PtCrRhO6 (P-31c, no. 163) by r2SCAN => worst-axis resistivity scaling figure of merit ρ_0 × λ 51.3 ×10⁻¹⁶ Ω m², spin polarization of the current 100 %